Simulation summary

Calculations on Fe3Cu3SSe5 [P3m1] (ε_biax = +3% in the (0001) plane, all other strains zero) with rev-vdW-DF2 yield a mean distance to the closest neighbouring atom of 2.366 angstrom, a distance from selenium to the closest atom in its first coordination shell of 2.371 angstrom and a longest Se bond length in the first coordination shell of 2.557 angstrom.

Calculations on Ni7Fe [Cmmm] (-2.4% uniaxial strain parallel to [001]) with DFT (PBEsol) yield an a-axis length of 4.910 angstrom, a unit-cell edge length b of 7.039 angstrom, a c of 4.797 angstrom, a density of 9.349 g/cm³, a mean distance to the closest neighbouring atom of 2.395 angstrom and a distance from iron to the closest atom in its first coordination shell of 2.399 angstrom.

Calculations on SnTiSrBaO6 [F-43m] ((001)-plane biaxial strain: -1.5%) with DFT (PBE) yield a calculated direct band gap of 3.295 eV.

With DFT-LDA, we obtain for Pb2SSe [Amm2] an E_f of -0.53 eV/atom.

Calculations on Sr2RuSnO6 [I4/m] (+1% uniaxial strain along [001]) with optB86b-vdW yield an electronic DOS in a window of about ±0.2 eV centered on the Fermi energy of 0.513 states/eV per atom, a spin polarisation in the vicinity of the Fermi level of -99.59 % and a largest on-site spin moment of 1.387 μ_B.

With rev-vdW-DF2, we obtain for ReTiS4 [P-6m2] (under an applied pressure of 2 GPa) a cell volume per atom of 17.6 Å³/atom.

With GW (G₀W₀@PBE), we obtain for altaite (lead(II) telluride) a calculated direct band gap of 1.138 eV. When it is measured, the smallest direct gap is 0.32 eV (rocksalt, 300 K, direct).

Calculations on Hg6CdCaS8 [P-42m] (under an applied pressure of 4 GPa) with DFT (PBE) yield an a-axis length of 5.887 angstrom, a c of 11.81 angstrom, a density of 6.545 g/cm³, a mean distance to the closest neighbouring atom of 2.539 angstrom, a distance from calcium to the closest atom in its first coordination shell of 2.653 angstrom and a longest Ca bond length in the first coordination shell of 2.653 angstrom.

Calculations on ordered In0.5Ga0.5N [P3m1] with GFN1-xTB (tight binding) yield a cell volume per atom of 15.0 Å³/atom.

Calculations on H2InFeO4 [Pm] with r2SCAN meta-GGA (remark: not the ground state) yield a largest on-site spin moment of 4.143 μ_B.

With DFT (PBE), we obtain for monoclinic hafnia a distance from oxygen to the closest atom in its first coordination shell of 2.045 angstrom and a longest O bond length in the first coordination shell of 2.256 angstrom.

Calculations on TaNb2VO8 [P2/m] with MACE-MPA-0 (machine-learned potential) yield a bulk modulus B of 154 GPa.

With DFT-LDA, we obtain for Sc3CoBC3 [Cm] (-0.75% uniaxial strain along [100]) a calculated band gap E_g of 0.00 eV.

With DFT (PBEsol), we obtain for Zr3SiO8 [P2/m] (lattice fixed to that of Ti3SiO8) (remark: doubtful: a control may not isolate what it is meant to, or may not be quite as described) a hole conductivity effective mass (directional harmonic mean) of 2.132 m₀.

Calculations on In2PN [P-4m2] with DFT (PBE) yield a density of 5.471 g/cm³, a mean distance to the closest neighbouring atom of 2.326 angstrom, an a-axis length of 3.896 angstrom, a c of 5.491 angstrom and a mean N-site bond distance (CN = 4) of 2.263 angstrom.

Calculations on ordered Cd0.5Zn0.5O [P3m1] ((0001)-plane biaxial strain: +4.5%) with DFT (PBE) yield an a-axis length of 3.585 angstrom, a c of 5.417 angstrom, a density of 5.779 g/cm³, a mean distance to the closest neighbouring atom of 2.068 angstrom, a distance from cadmium to the closest atom in its first coordination shell of 2.190 angstrom and a longest Cd bond length in the first coordination shell of 2.251 angstrom.